First-principles data

ordered MgSiP1.5Sb0.5 (C2) | DFT-r2SCAN | mean electron mass: 0.32 m_e
TiSiC2 (R3m) | r2SCAN+D3(BJ) | mean electron mass: 0.82 m_e
AgCuZnSiSe4 (I-4) | DFT-r2SCAN | mean electron mass: 0.12 m_e
NbLuMg2O6 (R3) | r2SCAN+D3(BJ) (remark: doubtful) | mean electron mass: 2.29 m_e
SiGe3S6Se2 (P1) | HSE06+D3(BJ) | mean electron mass: 0.67 m_e
LuRbTe2 (R-3m) | DFT-r2SCAN | mean electron mass: 0.46 m_e
CaSb2ZrO6 (R3) | DFT-PBEsol | mean electron mass: 0.77 m_e
Mg7S2Se3Te2 (R3m) | r2SCAN+rVV10 | mean electron mass: 0.24 m_e
ordered Hg0.8Mg0.2S0.8Se0.2 (R3m) | HISS | mean electron mass: 0.11 m_e
Sn3Zr2S7Se3 (P3m1) | HSE06+D3(BJ) | mean electron mass: 0.52 m_e
HgYNS (R-3m) | DFT-r2SCAN | mean electron mass: 0.18 m_e
NbS2H (R3m) | rev-vdW-DF2 | mean electron mass: 0.70 m_e